Computed values

We ran WC on CoSi2 (P-3m1, no. 164) (in the unit cell of CoGe2) and found that its density of electronic states g(E) within roughly 0.2 eV on either side of the Fermi level is 0.702 states/eV per atom and its maximum local spin moment is 0.000 μ_B.
When VOSe (Cmmm, no. 65) (uniaxially strained by -3.6% along [100], zero transverse strain) is calculated with DFT (PBEsol), the density of electronic states g(E) within roughly 0.2 eV on either side of the Fermi level is 0.573 states/eV per atom, the spin polarization near the Fermi level is 59.98 %, the maximum local spin moment is 1.058 μ_B, the strain energy per atom is 23.60 meV atom⁻¹ and the applied uniaxial stress (σ > 0 for tension) is -15.40 GPa.
When V2CSi (R-3m) is calculated with DFT (PBEsol), the density of electronic states g(E) within roughly 0.2 eV on either side of the Fermi level is 0.958 states/eV per atom and the average Fermi velocity is 2.881 10⁵ m/s.
We ran DFT-LDA on Hf4Ta3 (Imm2, no. 44) (under an applied pressure of 3 GPa) and found that its density of electronic states g(E) within roughly 0.2 eV on either side of the Fermi level is 1.260 states/eV per atom.
When CaCuO2 (Cmcm, no. 63) is calculated with r2SCAN meta-GGA, the density of electronic states g(E) within roughly 0.2 eV on either side of the Fermi level is 0.167 states/eV per atom.
When ScZr2C3 (I4/mmm, no. 139) is calculated with BLYP, the density of electronic states g(E) within roughly 0.2 eV on either side of the Fermi level is 0.362 states/eV per atom.
We ran DFT (PBEsol) on MoB (I4_1/amd, no. 141) and found that its density of electronic states g(E) within roughly 0.2 eV on either side of the Fermi level is 0.329 states/eV per atom.
We ran TPSS on 4H-Au (ε_[0001] = +0.75%, uniaxial) (remark: doubtful: the k-mesh, or the interpolation on it, may be too coarse) and found that its density of electronic states g(E) within roughly 0.2 eV on either side of the Fermi level is 0.290 states/eV per atom.